Simulation summary

gaseous Sn(MeCp), name: (methylcyclopentadienyl)tin; ωB97M-V//ωB97X-D3(BJ) (remark: not checked against measurements); adiabatic ionization energy (AIE) 4.98 eV
a-InGaZnO (In:Ga:Zn = 2:3:1), Ga atom (bonded to 5 O; 3.21 Å from the defect) at an O vacancy holding one H (charge +1; as H on metal; the missing O was bonded to 1 In and 2 Ga; nearest metals Ga at 1.8 Å, In at 1.9 Å, Ga at 2.8 Å, Ga at 3.3 Å and Ga at 3.4 Å); r²SCAN (remark: such values missed their lab check; a learned potential made the glass; the sign means little, as η is near 1); ⁷¹Ga quadrupolar coupling constant C_Q 8.7 MHz; asymmetry parameter η of the electric field gradient tensor 0.93
the reaction CH3OH* → CH2OH* + H* on Rh(111) precovered with 1.3 acac per nm², 1.57 nm² cell, acac: acetylacetonate; RPBE//rev-vdW-DF2; reaction barrier measured from the adsorbed reactant 0.92 eV; reverse barrier referenced to the products adsorbed separately 0.71 eV
gaseous Mn(CF3)(CO)4⁻, doublet, anion of: tetracarbonyl(trifluoromethyl)manganese; ωB97X-D3(BJ); Hirshfeld atomic charge of Mn -0.10 e; Hirshfeld charge q(CF₃) -0.39 e; Hirshfeld q$_{min}$(CO ligand) -0.16 e; most positive Hirshfeld charge on a single CO ligand -0.10 e; Hirshfeld ρ$_s$(Mn) 0.65; Hirshfeld ρ$_{spin}$(CF3) 0.03
Al$_7$BN$_8$ [Cm, monoclinic], interstitial Ag, ordered alloy; DD-RSH-CAM (remark: a lower state may be missing; less sure for a partly filled d or f shell; this method missed its lab check); (0/+) level relative to the valence band maximum 4.10 eV; donor ionization energy (0/+) 1.80 eV; acceptor ionization energy (-/0) 4.58 eV; (-/0) level's depth below the conduction band minimum 1.32 eV
gaseous B(CF3)Cl2, name: dichloro(trifluoromethyl)borane; G0W0@ωB97X-D3(BJ)//ωB97X-D3(BJ) (remark: not checked against measurements); binding energy of occupied level 18, counted from the highest, with levels of like energy grouped 40.8 eV
AlN(10-10), with one OH on each top Al and one H on each top N, band of the antisymmetric Al-N stretch of NH bonded to three Al (2 modes per cell) at the reacting site before the step O-H* + MoO2Cl2 → O-MoO2Cl* + HCl, 0.9 nm² cell; GGA-PBEsol (remark: less sure, as it couples to atoms that were held); harmonic freq. (intensity-weighted avg.) 644 cm⁻¹
a-InGaZnO (In:Ga:Zn = 1:3:6), Zn atom (bonded to 3 O; to 4 O without the defect; 2.57 Å from the defect) at an O vacancy holding two H (charge +2; as one H on metal and a hydroxyl; the missing O was bonded to 2 Ga and 1 Zn; nearest metals Ga at 1.8 Å, Ga at 1.9 Å, Zn at 2.6 Å, Zn at 3.2 Å and Ga at 3.4 Å); LAK on r²SCAN geometries (remark: such values missed their lab check; a learned potential made the glass); nuclear quadrupole coupling constant C_Q of ⁶⁷Zn 57.0 MHz
hydroxylated ($\bar{1}$11)-oriented monoclinic HfO$_2$ surface with 2.3 × 10¹⁴ terminal and 2.3 × 10¹⁴ bridging OH per cm², band of the symmetric Hf-O stretch of OH bonded to two Hf (mixed with the antisymmetric Hf-O stretch of O bonded to four Hf; one mode per cell) at the reacting site after the step O-HfCl3* + H2O → O-HfCl2(OH)* + HCl (earlier: HfCl4 binds at O-H and loses Cl as HCl), supercell cross-section 1.3 nm²; r²SCAN+rVV10 (remark: the product may have lower forms; less sure, as it couples to atoms that were held); contrib. of named motion to band 55 %
Pca2₁ Hf$_{0.75}$Zr$_{0.25}$O$_2$ with 12.5% Gd on cation sites, compensated by vacancies on 3.12% of O sites, fully relaxed Hf$_{21}$Zr$_7$Gd$_4$O$_{62}$ supercell, one special quasi-random structure; r²SCAN+rVV10; ECN(O) 3.3; mean O bond length 2.142 angstrom
decomposition of surface-bound Si$_2$Cl$_6$ to surface-bound SiCl$_2$SiCl$_3$ and Cl on Si-terminated PtSi(011) (b < a < c) bearing an Pt precoverage of 17.7 per nm², cell cross-section 1.58 nm^2; harmonic transition-state theory on rev-vdW-DF2 (remark: this method missed its lab check on clean surfaces' barriers; may be too fast, as any rise to the separated fragments isn't counted); 200 °C forward rate constant, log10(k/s⁻¹) 10.5; 300 °C forward rate constant, log10(k/s⁻¹) 10.8; 400 °C forward rate constant, log10(k/s⁻¹) 10.9; log10 of the reactive uptake coefficient per gas-surface collision at T = 300 °C -0.3
(0001) facet of LaF$_3$, ligand transfer F* + Ga(NMe2)3 → NMe2* + GaF(NMe2)2, which hands NMe2 to a top La atom (originally bonded to 9 F), 1.33 nm^2 surface supercell; r²SCAN+rVV10 (remark: not checked against measurements); adsorption energy of the unreacted molecule (negative = exothermic) -1.86 eV; reaction energy from the separated reactants to the separated products 1.15 eV; ΔE from separated reactants to adsorbed products, prior to desorption -0.36 eV; E$_{des}$(product) 1.51 eV
gallium phosphide (GaP), Sn-for-P substitution, charge 0, spin 1/2, about C1 symmetry, nucleus: P with 4 Ga at 2.34 to 2.37 Å, 3.94 Å from the atom with the most spin; HSE (remark: the isotropic part lacks core polarization); ³¹P A-tensor principal component of least magnitude 11.0 MHz; ³¹P principal hyperfine coupling constant (intermediate in magnitude) 13.3 MHz; ³¹P HFC A$_{zz}$ (principal value of largest magnitude) 68.9 MHz
β-gallium oxide, Zn–S complex (Zn$_{Ga}$–S$_{O}$), 0 charge state, total spin 1/2, 4-fold coordinated Ga site (mean Ga–O distance 1.84 Å) and 3-fold coordinated O site (mean O–Ga distance 1.91 Å), approximate point group Cs; HSE (remark: this charge is never the stable one); total spin-up minus spin-down population of the Ga atoms 0.00 electrons; total spin-up minus spin-down population of the O atoms 0.25 electrons; total spin-up minus spin-down population of the S atoms 0.73 electrons; total spin-up minus spin-down population of the Zn atoms 0.02 electrons
BF$_3$ on the bare InP(110) surface, intact molecule, surface coverage 0.68 nm^-2; r²SCAN+rVV10; d$_{min}$(B_ads-P_surf) 2.13 angstrom; largest B-F bond length change, adsorbed minus free molecule 0.097 angstrom
amorphous In-Ga-Zn oxide (In:Ga:Zn = 5:1:6), Zn atom (bonded to 4 O; 3.85 Å from the defect) at interstitial H (charge -1; as a hydroxyl; nearest metals Zn at 2.3 Å, Zn at 2.4 Å, Zn at 2.5 Å, In at 2.9 Å and Zn at 2.9 Å); LAK on r²SCAN geometries (remark: such values missed their lab check; a learned potential made the glass; it may ionize in a larger cell; metals trap two of the electrons, and in HSE06 such forms are almost never as stable as charge +1; includes a lasting rearrangement of the glass); nuclear quadrupole coupling constant C_Q of ⁶⁷Zn 20.8 MHz
sapphire (alumina), vacancy–N complex (v$_{O}$–N$_{O}$), total magnetization (μB): 0 for q = +3, 1 for q = +2, metastable minimum for q = +3; HSE (remark: a lower electronic state was found; one vibration describes it poorly; such values missed their lab check); mean number of phonons emitted (Huang–Rhys factor) on relaxing in charge state +3 from the charge +2 geometry 30; ħΩ (charge +3, +3/+2 configuration coordinate) 65 meV; mean number of phonons emitted (Huang–Rhys factor) on relaxing in charge state +2 from the charge +3 geometry 87; ħΩ (charge +2, +3/+2 configuration coordinate) 49 meV
Si3N4 on the polar faces of GaN, N vacancy (charge +1; 4.0 Å into the amorphous Si3N4 from the interface at the N face (000-1) of GaN; nearest its centre are Si at 1.3 Å, N at 2.1 Å and Si at 2.1 Å) in a stack; PBEsol on HSE06 geometries (remark: atoms' shifts narrowly missed their lab check; one small model of the interface); N 1s ΔBE due to the defect (initial state, single atom, r = 3.2 Å from the defect centre) 0.62 eV; Si 2p ΔBE due to the defect (initial state, single atom, r = 3.2 Å from the defect centre) 0.29 eV; Si 2p ΔBE due to the defect (initial state, single atom, r = 3.3 Å from the defect centre) 0.31 eV; Si 2p ΔBE due to the defect (initial state, single atom, r = 3.4 Å from the defect centre) 1.05 eV
surface reaction MoO$_2$Cl$_2$(ads) + Si(ads) → MoO$_2$Cl(ads) + SiCl(ads) on Mo(321) bearing 5.4 preadsorbed Si per nm², cell cross-section 1.11 nm^2; RPBE//rev-vdW-DF2 (remark: the barrier may be too low, as DFT didn't follow the whole path); change in transition-state energy from the clean surface, with both energies relative to the gas 3.06 eV
(111) facet of CaF$_2$, reaction Ca(Me2amd)* + F* → Ca vacancy + CaF(Me2amd)(g) (Me2amd = N,N'-dimethylacetamidinate) at a top Ca atom (originally bonded to 7 F), 1.52 nm^2 surface supercell; rev-vdW-DF2//r²SCAN+rVV10 (remark: not checked against measurements); ΔE$_{des}$ of the etch product 4.85 eV
β2 phase of the otherwise clean InAs(001)-(2×4) surface, reaction PH3(g) + Cl* → PH2* + HCl(g) (exchange with a surface group; the molecule's H atom bonds to the surface group's Cl atom, and the rest of the molecule stays on the surface) at a surface In atom at the trench's edge, neighbouring As site occupied by H, cell area 2.96 nm²; transition-state theory on RPBE//r²SCAN+rVV10 (remark: not checked against measurements; the products lie above the transition state; the saddle may be that of another motion); log10(rate/s⁻¹) per free site from the gas at 1 Torr, 400 °C -5.4; log10(rate/s⁻¹) per free site from the gas at 1 Torr, 550 °C -3.8; log10(rate/s⁻¹) per free site from the gas at 1 Torr, 700 °C -2.7
tungsten carbide (WC) [P$\bar{6}$m2, hexagonal], interstitial Rh; PBEsol on r²SCAN geometries (remark: not checked against measurements); E$_{sol}$(Rh) vs. bulk Rh 10.66 eV
isolated Ir atom adsorbed on the basal plane of single-layer 1T-ZrS$_2$; r²SCAN+rVV10 (remark: this method missed its lab check on metal adatoms); adsorption energy relative to the free atom (negative = bound) -5.263 eV
one additional Ar atom incorporated in an amorphous W$_2$N matrix, in one cell, at the most stable site, with nearby atoms W 2.63, N 2.65, N 2.70, N 2.70, N 2.77, N 2.80, N 2.85, W 3.04, W 3.09, W 3.26, W 3.30, W 3.32, W 3.33 Å away, without zero-point energy; PBEsol on rescaled r²SCAN geometries (remark: not checked against measurements; a site's energy may be too low, if the glass itself settled; a most stable site has a host atom moved to another place, and a lower one may have been missed; a learned potential made the glass); minimum solution energy per Ar atom, referenced to gaseous Ar 3.39 eV